When HgZn4S4Se [R3m, No. 160] is calculated with PBEsol, the density is 5.286 g/cm³, the mean distance to the nearest neighbour is 2.352 Å, the lattice constant a is 3.890 Å, the lattice constant c is 48.14 Å and the mean distance from the Hg site to its 4 nearest neighbours is 2.506 Å.
We ran PBEsol on MgCdGe2O6 [Pmn2_1, No. 31] and found that its density is 6.362 g/cm³, its mean distance to the nearest neighbour is 1.954 Å, its lattice constant a is 7.363 Å, its lattice constant b is 5.241 Å, its lattice constant c is 5.112 Å and its mean distance from the Ge site to its 6 nearest neighbours is 1.921 Å.
When CrSiO4 [Cmmm, No. 65] is calculated with PBEsol, the density is 4.619 g/cm³, the mean distance to the nearest neighbour is 1.808 Å, the lattice constant a is 6.110 Å, the lattice constant b is 6.137 Å, the lattice constant c is 2.763 Å and the mean distance from the Si site to its 6 nearest neighbours is 1.795 Å.
We ran PBE+D3(BJ) on GaS [P-6m2, No. 187] and found that its density is 3.894 g/cm³, its mean distance to the nearest neighbour is 2.356 Å, its lattice constant a is 3.608 Å, its lattice constant c is 15.40 Å and its mean distance from the S site to its 3 nearest neighbours is 2.356 Å. Measurements on GaS (hexagonal, P63/mmc) find a density of 3.75 g/cm³.